First-principles data

When a vacuum-separated ZrO2 (011) slab containing 8 cation planes and constructed from the nonpolar orthorhombic structure (space group Pbcn) (hkl in the 5.0 × 5.6 × 5.2 Å cell setting, 3 H2O/38 Å² adsorbed on each face) is calculated with r2SCAN+rVV10 (remark: not checked against measurements; the Pbcn crystal isn't quite a minimum; sensitive to the arrangement of H), the avg. cation Bader charge, cation layer no. 7 from higher-vacuum-level surface is 2.68 e and the avg. cation Bader charge, cation layer no. 8 from higher-vacuum-level surface is 2.70 e.

We ran r2SCAN+rVV10 on an isolated slab with 8 metal-atom layers built from bulk ferroelectric Pca21 HfO2 in the (011) orientation (polarized along c, with F⁻ and H⁺ adsorbed on the positive and negative surfaces respectively, each at a coverage of 1 per 37 Å²) (remark: not checked against measurements) and found that its layer-averaged cation Bader charge (cation layer 7, numbered from the positive face of the polarisation) is 2.67 e and its layer-averaged cation Bader charge (cation layer 8, numbered from the positive face of the polarisation) is 2.61 e.

We ran r2SCAN+rVV10 on a freestanding (210)-oriented antipolar Pbca Hf0.5Zr0.5O2 thin film with a thickness of 7 cation layers (Miller indices referred to a 10.0 × 5.2 × 5.1 Å cell, alternating Hf and Zr planes, clean surface) (remark: not checked against measurements) and found that its avg. cation Bader charge, cation layer no. 7 from higher-vacuum-level surface is 2.58 e.